Relaxed structures from a DFT study of interstitial Cu at the As core of the 90° Shockley partial in AlAs (F-43m)

They can include metastable forms and reference structures, such as a clean host or a free molecule. Learned potentials proposed many of the starting structures, and made any amorphous part.

The defect in the dipole's cell (Al288As288Cu, charge +1), relaxed in r2SCAN:
577
Lattice="19.6482 -19.728 0.0167 22.0094 19.728 -0.0284 0 0 16.0645" pbc="T T T"
Al 22.734 -16.024 0.011
Al 18.011 -12.732 0.009
As 10.99 -10.26 0.022
As 17.978 -10.27 0.007
Al 20.303 -9.452 0.005
As 20.34 -6.989 0.006
As 27.229 -7.004 0.004
Al 22.659 -6.167 0.004
Al 29.538 -6.224 0.024
Al 8.612 -6.119 0.017
As 36.282 -3.805 -0.003
As 8.519 -3.666 0.017
As 22.789 -3.701 0.001
As 29.608 -3.749 0.024
Al 3.816 -2.861 0.009
Al 18.211 -2.87 0.001
Al 25.109 -2.88 -0.004
As 18.582 -0.427 -0.005
Al 1.102 0.417 0.012
Al 7.93 0.403 0.037
As 35.466 2.826 0.005
As 21.19 2.875 -0.002
As 28.205 2.85 -0.006
Al 23.508 3.722 0
Al 16.686 3.755 0
As 30.649 6.131 0.043
As 16.754 6.197 0.008
As 23.631 6.177 0
Al 19.047 7.002 0.002
Al 25.952 7.002 0.005
Al 32.994 6.985 0.011
As 12.154 9.418 -0.009
As 19.067 9.453 0.008
As 25.999 9.46 0.001
Al 14.456 10.209 0.03
Al 21.364 10.285 -0.002
Al 28.325 10.288 0.013
As 21.324 12.743 -0.007
As 28.3 12.75 -0.006
Al 16.722 13.473 0
Al 23.63 13.571 -0.011
As 23.513 16.028 -0.024
Al 18.888 16.824 -0.022
As 3.436 -0.416 0.07
As 14.431 12.657 0.077
Al 31.928 -3.034 0.237
Al 30.66 3.666 0.159
Al 13.977 0.614 0.251
As 32.484 -0.626 0.759
Al 11.651 0.605 1.36
As 34.787 -0.623 1.756
As 12.261 -3.574 1.858
Al 24.366 0.424 1.944
As 10.969 2.93 1.92
As 16.973 -16.844 2.01
Al 19.292 -16.013 2.015
As 19.173 -13.557 2.014
As 26.064 -13.527 1.99
Al 14.485 -12.754 2.02
Al 21.488 -12.738 2.013
As 14.477 -10.275 2.013
As 21.451 -10.278 2.011
As 28.336 -10.28 1.998
Al 23.759 -9.453 2.011
Al 30.651 -9.531 2.01
Al 9.832 -9.389 2.035
Al 16.817 -9.445 2.017
As 30.643 -7.093 2.017
As 16.857 -6.977 2.02
As 23.788 -6.994 2.01
As 9.844 -6.901 2.022
Al 19.196 -6.161 2.015
Al 26.097 -6.194 2.009
Al 12.196 -6.055 1.952
As 5.032 -3.667 2.025
As 19.332 -3.697 2.019
As 26.195 -3.727 2.004
Al 35.156 -3.058 2.022
Al 21.669 -2.864 2.006
Al 28.5 -2.947 2.024
Al 14.704 -2.815 1.986
As 28.855 -0.483 1.952
As 22.022 -0.411 1.988
Al 17.546 0.408 2.033
Al 39.324 0.432 1.97
As 4.225 2.869 1.998
As 17.767 2.869 2.009
As 24.691 2.879 1.992
Al 34.206 3.597 2.022
Al 20.064 3.706 2.012
Al 6.49 3.753 1.962
Al 13.234 3.792 1.971
As 34.151 6.088 2.004
As 13.295 6.228 2.006
As 20.177 6.164 2.011
As 27.142 6.176 2.01
Al 8.714 7.006 1.957
Al 15.602 6.983 2.016
Al 22.481 7.005 2.011
As 15.612 9.427 2.034
As 22.521 9.464 2.008
As 29.517 9.459 2.022
Al 17.906 10.248 2.017
Al 24.835 10.297 2.009
As 17.869 12.703 2.019
As 24.81 12.758 2
Al 20.157 13.545 2.003
Al 27.132 13.599 2.004
As 20.039 16.005 1.988
Al 22.327 16.85 1.983
As 21.989 19.304 1.984
Al 32.935 -6.32 2.127
Al 7.359 -2.789 2.059
As 15.273 -0.421 2.064
Al 4.644 0.424 2.053
Al 27.026 3.728 2.068
Al 29.49 6.981 2.061
As 7.023 -0.342 2.178
As 31.773 2.773 2.179
As 32.896 -3.881 2.272
Al 31.084 0.401 2.485
As 11.796 -0.388 3.675
Al 11.204 -2.758 3.928
As 38.117 -0.425 3.918
Al 27.698 0.411 3.903
Al 35.745 0.416 3.89
Al 9.865 3.781 3.95
As 20.441 -16.851 4.021
Al 22.745 -16.025 4.025
As 15.679 -13.563 4.021
As 22.629 -13.569 4.02
Al 18.01 -12.737 4.021
Al 24.929 -12.746 4.014
As 10.994 -10.269 4.034
As 17.981 -10.276 4.019
As 24.884 -10.293 4.016
Al 20.305 -9.456 4.019
Al 27.188 -9.502 4.009
Al 13.321 -9.394 4.014
As 27.185 -7.059 4.017
As 20.344 -6.995 4.018
As 13.34 -6.907 3.993
Al 29.5 -6.349 4.026
Al 22.659 -6.167 4.016
Al 15.701 -6.12 4.026
Al 8.686 -6 4.034
As 29.493 -3.926 4.014
As 15.804 -3.654 4.036
As 22.786 -3.705 4.012
As 8.716 -3.487 4.038
Al 3.794 -2.87 4.024
Al 18.186 -2.852 4.024
Al 25.102 -2.885 4.008
As 3.443 -0.42 4.016
As 25.401 -0.426 3.98
Al 1.125 0.423 3.997
Al 14.092 0.391 4.038
Al 20.918 0.421 4.03
As 28.219 2.837 4.039
As 14.324 2.863 3.965
As 21.21 2.875 4.013
As 35.454 2.86 4.006
As 7.563 3.012 3.996
Al 16.62 3.685 4.008
Al 23.532 3.716 4.01
Al 37.8 3.705 3.985
As 16.721 6.144 4.022
As 9.857 6.227 3.96
As 23.648 6.178 4.012
Al 12.154 7.01 4.008
Al 19.021 6.971 4.017
Al 25.97 7.016 4.022
Al 32.996 6.973 4.02
As 12.148 9.449 4.018
As 19.053 9.427 4.02
As 26.023 9.483 4.013
Al 14.463 10.199 4.049
Al 21.352 10.27 4.016
Al 28.354 10.332 4.022
As 21.316 12.729 4.01
As 28.362 12.814 4.007
Al 16.722 13.491 4.035
Al 23.62 13.561 4.005
As 23.498 16.018 3.993
Al 18.884 16.847 3.986
As 36.287 -3.778 4.052
As 18.581 -0.41 4.08
As 30.651 6.116 4.084
As 14.449 12.637 4.094
Al 30.625 3.638 4.163
Al 31.705 -3.055 4.272
Al 8.046 0.613 4.27
As 31.19 -0.631 4.808
Al 10.367 0.602 5.382
As 28.877 -0.622 5.781
As 34.808 -0.483 5.927
Al 39.305 0.421 5.936
As 10.979 2.935 5.936
As 16.959 -16.852 6.022
Al 19.283 -16.023 6.028
As 19.166 -13.565 6.031
As 26.062 -13.526 6.037
Al 14.519 -12.715 6.029
Al 21.482 -12.745 6.03
As 21.444 -10.285 6.029
As 28.337 -10.28 6.019
As 14.494 -10.247 6.017
Al 23.751 -9.463 6.022
Al 30.647 -9.511 6.045
Al 9.832 -9.392 6.04
Al 16.831 -9.436 6.026
As 16.871 -6.976 6.021
As 23.774 -7.007 6.026
As 9.843 -6.904 6.037
Al 19.205 -6.16 6.025
Al 26.083 -6.221 6.026
Al 12.193 -6.055 6.021
As 26.158 -3.766 6.024
As 5.009 -3.697 6.023
As 19.341 -3.702 6.02
As 12.252 -3.57 6.022
Al 28.464 -3.045 6.008
Al 35.128 -2.951 6.039
Al 21.677 -2.868 6.022
Al 7.323 -2.805 6.029
As 22.04 -0.419 6.028
Al 24.352 0.439 6.006
As 4.215 2.875 6.023
As 17.746 2.864 6.02
As 24.68 2.888 6.021
Al 13.265 3.724 5.981
Al 20.058 3.695 6.017
Al 27.024 3.713 6.019
Al 34.28 3.705 6.047
Al 6.49 3.752 6.03
As 13.289 6.177 6.003
As 20.171 6.156 6.023
As 27.134 6.174 6.029
As 34.2 6.167 6.023
Al 8.716 7 5.98
Al 15.591 6.966 6.031
Al 22.479 6.993 6.019
As 22.518 9.453 6.021
As 29.512 9.472 6.035
Al 17.906 10.233 6.029
Al 24.832 10.285 6.02
As 17.878 12.685 6.03
As 24.801 12.744 6.012
Al 20.159 13.551 6.016
Al 27.12 13.578 6.009
As 20.04 16.015 5.998
Al 22.329 16.857 5.999
As 22.005 19.316 5.972
As 30.641 -7.07 6.055
Al 32.943 -6.309 6.112
Al 14.666 -2.792 6.062
As 6.75 -0.408 6.102
Al 4.476 0.414 6.062
Al 17.378 0.417 6.073
Al 29.474 6.998 6.063
As 15.608 9.414 6.054
As 32.911 -3.865 6.199
As 14.994 -0.347 6.186
As 31.947 2.836 6.175
Al 32.599 0.454 6.488
As 10.222 -0.404 7.681
Al 10.839 -2.782 7.936
Al 27.938 0.415 7.913
Al 35.967 0.397 7.885
As 20.432 -16.854 8.039
Al 22.734 -16.024 8.043
As 15.683 -13.554 8.039
As 22.632 -13.562 8.039
Al 18.013 -12.73 8.041
Al 24.923 -12.704 8.031
As 17.98 -10.268 8.039
As 24.897 -10.253 8.032
Al 20.304 -9.45 8.037
Al 27.208 -9.463 8.026
Al 13.33 -9.419 8.03
As 20.341 -6.987 8.038
As 27.229 -7.005 8.035
As 13.37 -6.949 8.008
Al 22.66 -6.164 8.035
Al 8.613 -6.118 8.048
Al 15.721 -6.145 8.031
As 36.28 -3.801 8.025
As 8.519 -3.664 8.049
As 15.854 -3.689 8.027
As 22.793 -3.698 8.033
Al 3.816 -2.861 8.041
Al 18.212 -2.869 8.033
Al 25.114 -2.871 8.025
As 18.584 -0.427 8.026
As 25.562 -0.421 7.953
As 38.266 -0.436 7.973
Al 1.102 0.418 8.044
Al 20.898 0.423 8.014
As 35.478 2.833 8.034
As 7.627 2.878 8.01
As 21.197 2.875 8.029
As 28.251 2.859 8
As 14.403 3.013 8.015
Al 23.519 3.719 8.023
Al 37.807 3.714 8.014
Al 9.883 3.764 7.951
Al 16.686 3.755 8.031
As 9.853 6.208 7.983
As 16.754 6.197 8.04
As 23.634 6.175 8.032
Al 12.159 6.978 8.012
Al 19.047 7.002 8.034
Al 25.957 7.002 8.031
Al 32.995 6.987 8.03
As 12.153 9.419 8.024
As 19.067 9.453 8.04
As 26 9.461 8.033
Al 21.365 10.284 8.03
Al 28.325 10.293 8.04
As 21.324 12.743 8.025
As 28.3 12.753 8.025
Al 16.72 13.476 8.031
Al 23.631 13.571 8.021
As 23.513 16.029 8.008
Al 18.886 16.826 8.009
As 10.992 -10.257 8.053
Al 29.537 -6.225 8.056
As 29.606 -3.752 8.052
As 3.437 -0.415 8.102
Al 7.931 0.403 8.07
Al 30.639 3.649 8.123
As 30.656 6.126 8.067
Al 14.455 10.209 8.062
As 14.43 12.658 8.108
Al 31.922 -3.028 8.263
Al 13.977 0.614 8.283
As 32.482 -0.616 8.773
Al 11.652 0.605 9.392
As 34.783 -0.621 9.78
As 12.261 -3.573 9.89
As 16.978 -16.843 10.041
Al 19.296 -16.013 10.048
As 19.175 -13.557 10.046
As 26.064 -13.526 10.023
Al 14.489 -12.751 10.048
Al 21.489 -12.737 10.045
As 14.479 -10.273 10.044
As 21.452 -10.278 10.043
As 28.336 -10.279 10.03
Al 23.759 -9.452 10.043
Al 30.65 -9.529 10.044
Al 16.818 -9.444 10.048
As 23.789 -6.993 10.042
Al 19.196 -6.16 10.047
Al 26.098 -6.193 10.039
Al 12.196 -6.054 9.984
As 26.197 -3.726 10.034
Al 21.67 -2.863 10.036
Al 28.502 -2.943 10.049
Al 14.704 -2.815 10.018
As 28.859 -0.477 9.97
As 22.023 -0.41 10.019
Al 24.368 0.422 9.961
Al 39.324 0.432 9.998
As 4.226 2.869 10.03
As 10.969 2.93 9.953
As 17.767 2.869 10.039
As 24.692 2.877 10.028
Al 34.214 3.601 10.039
Al 20.065 3.706 10.04
Al 27.029 3.723 9.973
Al 6.49 3.753 9.995
Al 13.234 3.792 10.003
As 34.155 6.092 10.029
As 13.295 6.228 10.038
As 20.177 6.164 10.042
As 27.143 6.173 10.042
Al 8.714 7.006 9.99
Al 15.602 6.983 10.048
Al 22.481 7.005 10.04
As 22.521 9.464 10.04
Al 17.906 10.248 10.048
Al 24.835 10.297 10.039
As 17.869 12.703 10.049
As 24.811 12.758 10.033
Al 20.157 13.546 10.034
Al 27.132 13.599 10.036
As 20.039 16.005 10.019
Al 22.327 16.85 10.015
As 21.989 19.304 10.016
Al 9.833 -9.386 10.062
As 30.641 -7.09 10.052
As 16.858 -6.976 10.053
As 9.844 -6.898 10.054
As 5.032 -3.667 10.058
As 19.332 -3.697 10.051
Al 35.155 -3.056 10.05
Al 7.359 -2.789 10.091
As 15.273 -0.421 10.096
Al 4.645 0.424 10.086
Al 17.546 0.408 10.064
Al 29.488 6.99 10.064
As 15.612 9.428 10.066
As 29.516 9.465 10.05
Al 32.934 -6.319 10.157
As 7.024 -0.342 10.211
As 31.78 2.772 10.168
As 32.896 -3.879 10.296
Al 31.089 0.403 10.506
As 11.796 -0.388 11.708
As 38.119 -0.426 11.948
Al 27.68 0.382 11.911
Al 35.746 0.407 11.914
Al 24.93 -12.745 12.047
As 24.885 -10.292 12.049
Al 27.189 -9.499 12.042
Al 13.324 -9.391 12.044
As 27.186 -7.056 12.049
As 20.343 -6.996 12.05
As 13.34 -6.905 12.025
Al 22.658 -6.169 12.048
As 29.493 -3.912 12.047
As 22.784 -3.708 12.044
Al 25.099 -2.894 12.038
Al 11.204 -2.758 11.96
As 3.443 -0.42 12.048
As 25.387 -0.434 12.008
Al 1.125 0.423 12.029
As 28.164 2.832 12.047
As 14.324 2.863 11.997
As 21.205 2.875 12.043
As 35.458 2.854 12.025
As 7.564 3.012 12.029
Al 16.62 3.685 12.039
Al 23.523 3.719 12.034
Al 37.809 3.705 12.015
Al 9.865 3.781 11.982
As 9.857 6.227 11.992
As 23.646 6.179 12.044
Al 12.154 7.01 12.041
Al 19.021 6.971 12.048
Al 25.966 7.015 12.047
Al 33.007 6.985 12.038
As 26.022 9.481 12.045
Al 21.352 10.27 12.047
As 21.315 12.729 12.042
As 28.361 12.813 12.04
Al 23.621 13.561 12.037
As 23.498 16.018 12.025
Al 18.884 16.846 12.017
As 20.442 -16.851 12.054
Al 22.746 -16.024 12.058
As 15.679 -13.564 12.052
As 22.63 -13.568 12.053
Al 18.011 -12.737 12.053
As 10.995 -10.261 12.065
As 17.981 -10.277 12.052
Al 20.305 -9.457 12.051
Al 29.499 -6.342 12.061
Al 15.701 -6.119 12.058
Al 8.686 -6.001 12.066
As 36.288 -3.78 12.079
As 15.804 -3.654 12.068
As 8.716 -3.488 12.07
Al 3.795 -2.871 12.056
Al 18.186 -2.853 12.055
As 18.579 -0.41 12.112
Al 14.092 0.391 12.07
Al 20.916 0.42 12.058
Al 30.66 3.704 12.106
As 16.721 6.144 12.053
As 30.652 6.155 12.106
As 12.148 9.449 12.051
As 19.053 9.428 12.052
Al 14.463 10.2 12.081
Al 28.352 10.33 12.053
As 14.448 12.638 12.125
Al 16.723 13.489 12.065
Al 31.713 -3.061 12.299
Al 8.046 0.613 12.303
As 31.216 -0.63 12.829
Al 10.367 0.602 13.414
As 28.9 -0.589 13.807
As 14.492 -10.249 14.05
Al 28.473 -3.037 14.048
As 34.828 -0.495 13.959
Al 24.341 0.429 14.035
Al 39.305 0.419 13.967
Cu 29.564 2.498 14.033
As 10.979 2.935 13.969
Al 13.266 3.723 14.013
Al 20.055 3.695 14.049
Al 26.965 3.728 14.05
As 13.289 6.176 14.035
Al 8.716 7.001 14.012
As 24.8 12.743 14.044
Al 20.158 13.55 14.048
Al 27.12 13.576 14.042
As 20.039 16.014 14.029
Al 22.329 16.857 14.031
As 22.005 19.315 14.004
As 16.958 -16.854 14.055
Al 19.284 -16.024 14.061
As 19.166 -13.565 14.064
As 26.062 -13.526 14.069
Al 14.523 -12.716 14.061
Al 21.483 -12.745 14.062
As 21.445 -10.285 14.061
As 28.338 -10.279 14.051
Al 23.752 -9.461 14.054
Al 30.647 -9.51 14.077
Al 9.831 -9.394 14.074
Al 16.83 -9.438 14.058
As 30.641 -7.068 14.087
As 16.869 -6.978 14.053
As 23.776 -7.004 14.058
As 9.842 -6.906 14.07
Al 32.944 -6.31 14.145
Al 19.204 -6.163 14.057
Al 26.087 -6.218 14.059
Al 12.192 -6.056 14.054
As 26.164 -3.758 14.057
As 5.009 -3.698 14.056
As 19.338 -3.704 14.053
As 12.251 -3.571 14.055
Al 35.135 -2.964 14.072
Al 21.673 -2.872 14.054
Al 7.323 -2.806 14.061
Al 14.665 -2.793 14.095
As 6.749 -0.409 14.135
As 22.031 -0.423 14.06
Al 4.476 0.414 14.094
Al 17.377 0.417 14.105
As 4.216 2.875 14.056
As 17.744 2.864 14.052
As 24.648 2.879 14.055
Al 34.337 3.724 14.063
Al 6.49 3.753 14.062
As 20.17 6.156 14.055
As 27.128 6.176 14.062
As 34.191 6.173 14.054
Al 15.591 6.966 14.063
Al 22.476 6.995 14.051
Al 29.469 6.997 14.102
As 15.608 9.414 14.086
As 22.517 9.454 14.053
As 29.51 9.469 14.069
Al 17.906 10.233 14.061
Al 24.831 10.284 14.052
As 17.877 12.684 14.062
As 32.913 -3.866 14.233
As 14.994 -0.348 14.218
As 31.966 2.811 14.246
Al 32.626 0.414 14.54
As 10.222 -0.405 15.713
Al 35.972 0.389 15.924
As 13.369 -6.951 16.04
Al 10.839 -2.783 15.968
As 25.542 -0.427 15.987
As 38.271 -0.437 16.007
Al 20.896 0.422 16.049
Al 27.91 0.389 15.974
As 7.627 2.877 16.043
As 14.404 3.013 16.048
Al 37.805 3.711 16.046
Al 9.883 3.763 15.983
As 9.853 6.208 16.015
Al 12.159 6.977 16.044
As 20.432 -16.854 16.072
As 15.679 -13.557 16.073
As 22.632 -13.562 16.071
Al 24.923 -12.703 16.063
As 24.897 -10.252 16.065
Al 27.208 -9.462 16.058
Al 13.329 -9.421 16.064
Al 15.72 -6.146 16.064
As 15.852 -3.69 16.06
